| Compound | Space group | System | measured | Method | Remark | Result |
|---|---|---|---|---|---|---|
| Al2Cu | I4_1/amd | - | - | GGA-PBEsol | - | electronic DOS in a window of about ±0.2 eV centered on the Fermi energy 0.332 states/eV per atom |
| Al5CuRu4 | P4/mmm | uniaxial [100] strain of +3% | - | r²SCAN | - | electronic DOS in a window of about ±0.2 eV centered on the Fermi energy 0.553 states/eV per atom; ΔE vs. the undeformed cell 7.164 meV atom⁻¹; uniaxial stress (tension positive) 5.897 GPa |
| As3MoPRe | Cm | - | - | TASK | - | electronic DOS in a window of about ±0.2 eV centered on the Fermi energy 0.407 states/eV per atom |
| Pt5NiSnSi2 | I-4m2 | - | - | vdW-DF2 | - | electronic DOS in a window of about ±0.2 eV centered on the Fermi energy 0.319 states/eV per atom |
| Ge3NiPd3Ti2 | Amm2 | (001) biaxial strain, ε = -2.25% | - | r²SCAN | - | electronic DOS in a window of about ±0.2 eV centered on the Fermi energy 0.853 states/eV per atom; ΔE vs. the undeformed cell 11.96 meV atom⁻¹; mean in-plane stress (negative in compression) -5.555 GPa |
| GeMn4SiTa2 | P4/mmm | - | - | GGA-PBEsol | - | electronic DOS in a window of about ±0.2 eV centered on the Fermi energy 0.967 states/eV per atom; largest atomic spin magnetic moment 0.183 Bohr magnetons |
| Ga4ScZr | P6/mmm | - | - | HSE12 | - | electronic DOS in a window of about ±0.2 eV centered on the Fermi energy 0.219 states/eV per atom |
| Cr2GaTa | P4/mmm | - | - | GGA-PBEsol | - | electronic DOS in a window of about ±0.2 eV centered on the Fermi energy 0.999 states/eV per atom; mean Fermi speed 2.503 10⁵ m/s; spin polarization near the Fermi level 38.66 %; largest atomic spin magnetic moment 1.310 Bohr magnetons |
| Os3Si | Fm-3m | - | - | r2SCAN+rVV10 | - | electronic DOS in a window of about ±0.2 eV centered on the Fermi energy 1.231 states/eV per atom; mean Fermi speed 2.934 10⁵ m/s |
| AgPt5 | P4/mmm | (100) biaxial strain, ε = +1.6% | - | GGA-PBEsol | - | electronic DOS in a window of about ±0.2 eV centered on the Fermi energy 1.430 states/eV per atom; ΔE vs. the undeformed cell 8.611 meV atom⁻¹; mean in-plane stress (negative in compression) 5.633 GPa |
| Br6MgV | R-3 | - | - | PBEsol+SOC | - | electronic DOS in a window of about ±0.2 eV centered on the Fermi energy 0.637 states/eV per atom; largest atomic spin magnetic moment 1.245 Bohr magnetons; magnitude of the largest atomic orbital magnetic moment 0.100 Bohr magnetons |
| AgCo2NiRh2 | Amm2 | - | - | r²SCAN | - | electronic DOS in a window of about ±0.2 eV centered on the Fermi energy 0.708 states/eV per atom; spin polarization near the Fermi level -53.09 %; largest atomic spin magnetic moment 2.128 Bohr magnetons |
| Gd2InPd6 | P-3m1 | +1.5% [0001] uniaxial strain, lateral dimensions fixed | - | HSE | doubtful | electronic DOS in a window of about ±0.2 eV centered on the Fermi energy 0.276 states/eV per atom |
| CrCu3 | Pmmn | (001) biaxial strain, ε = +2% | - | GGA-PBEsol | - | electronic DOS in a window of about ±0.2 eV centered on the Fermi energy 0.556 states/eV per atom; largest atomic spin magnetic moment 2.938 Bohr magnetons; ΔE vs. the undeformed cell 6.446 meV atom⁻¹; mean in-plane stress (negative in compression) 4.403 GPa |
| VZnGa | P63/mmc | - | - | LDA | - | electronic DOS in a window of about ±0.2 eV centered on the Fermi energy 0.707 states/eV per atom; spin polarization near the Fermi level 39.00 %; largest atomic spin magnetic moment 0.822 Bohr magnetons |
| FeGeO3 | Cmcm | - | - | r²SCAN | - | electronic DOS in a window of about ±0.2 eV centered on the Fermi energy 0.106 states/eV per atom; spin polarization near the Fermi level -96.27 %; largest atomic spin magnetic moment 3.642 Bohr magnetons |
| Ge2W | I4/mmm | (001) biaxial strain, ε_∥ = +3.6%, ε_⊥ = 0 | - | HSE | - | electronic DOS in a window of about ±0.2 eV centered on the Fermi energy 0.096 states/eV per atom; ΔE vs. the undeformed cell 53.97 meV atom⁻¹; mean in-plane stress (negative in compression) 14.73 GPa |
| CPbV3 | Cmcm | - | - | LAK | - | electronic DOS in a window of about ±0.2 eV centered on the Fermi energy 0.576 states/eV per atom |
| Co4FePd | P6/mmm | - | - | mBEEF | - | electronic DOS in a window of about ±0.2 eV centered on the Fermi energy 0.790 states/eV per atom; spin polarization near the Fermi level -65.94 %; largest atomic spin magnetic moment 3.004 Bohr magnetons |
| Mn3Si | Pm-3n | under 8 GPa pressure | Mn3Si (D0_3, Fm-3m) at ambient pressure: ordered moment 1.72 μB (for Mn, 4.2 K, C site) | OFR2 | - | electronic DOS in a window of about ±0.2 eV centered on the Fermi energy 1.237 states/eV per atom; spin polarization near the Fermi level 42.84 %; largest atomic spin magnetic moment 0.697 Bohr magnetons |
| HfMoN3Zr | I4mm | - | - | GGA-PBEsol | - | electronic DOS in a window of about ±0.2 eV centered on the Fermi energy 0.448 states/eV per atom |
| AuF4K | P4/mmm | - | - | r²SCAN | - | electronic DOS in a window of about ±0.2 eV centered on the Fermi energy 0.155 states/eV per atom |
| BaNbS3 | Pm-3m | - | - | r2SCAN+SOC | - | electronic DOS in a window of about ±0.2 eV centered on the Fermi energy 0.280 states/eV per atom |
| antiperovskite Sc3InN | Pm-3m | at 3 GPa | - | HSE | - | electronic DOS in a window of about ±0.2 eV centered on the Fermi energy 0.369 states/eV per atom |